Within r2SCAN meta-GGA, a neutral Na-site vacancy in spinel MoNa2O4 (28 atoms/cell) is found to have an average outward displacement of the defect's nearest neighbors of 0.089 Å and a maximum change in position of a host atom of 0.121 Å.